Computed values

Within rev-vdW-DF2, CH₂CCH(CH₂)O* → CH₂CH(O)CCH* + H* on Ir(100) (remark: not checked against measurements) is found to have a reaction energy (each species adsorbed separately) of -0.34 eV.